Simulation summary

interstitial oxygen near the interface between amorphous ZrO2 and the underlying amorphous Al2O3, 0.2 Å inside amorphous Al2O3 from interface 2, 1×Al + 1×O + 2×Zr bonding in charge state 0, 2×Al + 1×Zr in charge state -2 by DFT-r2SCAN (remark: one site in one model; a metastable level in HSE06; the same calculation in HSE06 missed its lab check) => defect level (0/-1) above EV of a-ZrO2 1.44 eV